DFT results

Formula, Symmetry, Theory, net spin moment [μ_B/atom]
Co2NiPtCu6, Pm, hybrid DFT (HSE06), 0.46